Calculated properties

Q: What does r²SCAN give for a (01-12)-oriented surface of SnInRh3 (space group R-3m)?
A: The work function φ is 4.67 eV.

Task: estimate the r2SCAN+rVV10 result for the PtCoO2(01-12) (R-3m)/MgCl2(0001) (P-3m1) interface.
Answer: shortest nearest-neighbor distance across the interface 3.09 Å and interface dipole 0.530 eV

Task: estimate the r2SCAN+rVV10 result for Fm-3m NdS(100) on I-4 Ni3P(110).
Answer: work of separation W_sep 2.01 J/m^2, shortest nearest-neighbor distance across the interface 2.30 Å and contact potential difference -2.59 eV

Q: What does r2SCAN+rVV10 with HSE06 band edges give for Na2S5(001) (Pnma)/Ba3SiO5(001) (I4/mcm)?
A: The VBO (Na2S5 relative to Ba3SiO5) is -0.337 eV and the CBO (Na2S5 relative to Ba3SiO5) is -2.50 eV.

Task: estimate the r2SCAN+rVV10 with HSE06 band edges result for SrS(100) (Fm-3m)/CsS(011) (Immm).
Answer: VBO (SrS relative to CsS) -1.07 eV and CBO (SrS relative to CsS) -0.360 eV

Task: estimate the r2SCAN+rVV10 result for the W(110) (Im-3m)/AlGaN2(110) (Pmc21) [wurtzite (10-10)] interface, fit 3.
Answer: shortest nearest-neighbor distance across the interface 2.06 Å and interface dipole 0.864 eV

Task: estimate the r²SCAN result for a Ba3Sb/amorphous SiO2 gate stack (remark: a learned potential made the glass).
Answer: effective work function 2.68 eV and workfunction of the detached gate metal 2.25 eV

Q: What does HSE06 give for V2SiO4 (space group Cmmm)?
A: The calculated E_gap is 3.57 eV.